When Al7P2As5 (R3m) is calculated with PBE, the elastic stiffness c13 is 35.51 GPa, the elastic stiffness c33 is 143.4 GPa, the elastic stiffness c44 is 36.91 GPa, the Poisson's ratio ν_H in the Hill approximation is 0.255, the calculated Vickers hardness (empirical relation) is 6.310 GPa and the longitudinal wave velocity of the polycrystalline aggregate is 6.243 km s⁻¹. When In6P5As (C222) is calculated with r2SCAN+D3(BJ), the m_e* is 0.06 m₀.